DFT results

amorphous SiO2 on amorphous InGaZnO4, added N atom (bonded to 1 O at 1.20 Å and 2 In at 2.26 to 2.40 Å; 0.2 Å into the amorphous InGaZnO4 from the interface) at an O vacancy with added N (charge +3; spin moment 2 μB; 0.2 Å into the amorphous InGaZnO4 from the interface) in a stack / HSE06 (remark: one small model of the interface; includes a wider rearrangement of the stack; atoms move off their sites) / IAO atomic charge of nitrogen in the electronic ground state: -0.21 e
Si3N4 on Si(001), N atom (bonded to 3 Si at 1.76 to 1.79 Å; 4.3 Å into the amorphous Si3N4 from the interface) in a stack / HSE06 (remark: one small model of the interface) / IAO atomic charge of nitrogen in the electronic ground state: -1.09 e
a-Al<sub>2</sub>O<sub>3</sub> on a-InGaZnO<sub>4</sub>, added N atom (bonded to 1 H at 1.01 Å, 1 Al at 1.82 Å, 1 Ga at 1.98 Å and 1 In at 2.21 Å; 0.7 Å into the amorphous InGaZnO4 from the interface) at an O vacancy with added NH (charge 0; 1.2 Å into the amorphous InGaZnO4 from the interface) in a stack / HSE06 (remark: one small model of the interface) / IAO atomic charge of nitrogen in the electronic ground state: -0.93 e
Si<sub>4</sub>O<sub>5</sub>N<sub>2</sub> on (001) silicon, N atom (bonded to 1 H at 1.01 Å and 2 Si at 1.71 to 1.73 Å; 4.6 Å into the amorphous Si4O5N2 from the interface) in a stack / HSE06 (remark: one small model of the interface) / IAO atomic charge of nitrogen in the electronic ground state: -1.07 e
Si<sub>3</sub>N<sub>4</sub>/GaN stack with interfaces on the polar GaN faces, N atom (bonded to 1 H at 1.03 Å, 2 Si at 1.83 to 1.88 Å and 1 Ga at 1.99 Å; 3.0 Å from the defect's centre; 1.0 Å into the amorphous Si3N4 from the interface at the Ga face (0001) of GaN) at an N vacancy (charge -1; 3.7 Å into the amorphous Si3N4 from the interface at the Ga face (0001) of GaN) in a stack / HSE06 (remark: one small model of the interface; includes a wider rearrangement of the stack; atoms move off their sites) / IAO atomic charge of nitrogen in the electronic ground state: -0.89 e
SiO<sub>2</sub> on (001) silicon, added N atom (bonded to 3 Si at 1.81 to 1.82 Å; 4.2 Å into the Si from the interface) at N on Si's site with added H (charge 0; 3.5 Å into the Si from the interface) in a stack / HSE06 (remark: one small model of the interface) / IAO atomic charge of nitrogen in the electronic ground state: -0.97 e
SiO<sub>2</sub>/GaN stack with interfaces on the polar GaN faces, N atom (bonded to 1 Si at 1.80 Å and 3 Ga at 1.94 to 1.97 Å; 0.7 Å into the GaN from the interface at the N face (000-1) of GaN) in a stack / HSE06 (remark: one small model of the interface) / IAO atomic charge of nitrogen in the electronic ground state: -0.92 e
Si<sub>3</sub>N<sub>4</sub> capped with SiO<sub>2</sub>, N atom (bonded to 4 Si at 1.76 to 1.98 Å; 1.9 Å from the defect's centre; 3.5 Å into the amorphous Si3N4 from the interface) at a Si dangling bond (backed by two N and one O) (charge +1; 1.9 Å into the amorphous Si3N4 from the interface) in a stack / HSE06 (remark: one small model of the interface) / IAO atomic charge of nitrogen in the electronic ground state: -1.01 e
Si<sub>3</sub>N<sub>4</sub>/Al<sub>0.25</sub>Ga<sub>0.75</sub>N stack with interfaces on the polar Al<sub>0.25</sub>Ga<sub>0.75</sub>N faces, N atom (bonded to 3 Si at 1.65 to 1.76 Å; 3.0 Å from the defect's centre; 5.5 Å into the amorphous Si3N4 from the interface at the metal face (0001) of Al0.25Ga0.75N) at an N vacancy (charge +1; 3.4 Å into the amorphous Si3N4 from the interface at the metal face (0001) of Al0.25Ga0.75N) in a stack / HSE06 (remark: one small model of the interface) / IAO atomic charge of nitrogen in the electronic ground state: -1.11 e
SiO<sub>2</sub>/4H-SiC structure with polar interfaces, added N atom (bonded to 3 Si at 1.78 to 1.79 Å; 4.0 Å into the 4H-SiC from the interface at the Si face (0001) of 4H-SiC) at a C vacancy with 3 N in place of 3 Si beside it (charge +3; 3.7 Å into the 4H-SiC from the interface at the Si face (0001) of 4H-SiC) in a stack / HSE06 (remark: one small model of the interface; includes a wider rearrangement of the stack; atoms move off their sites) / IAO atomic charge of nitrogen in the electronic ground state: -1.02 e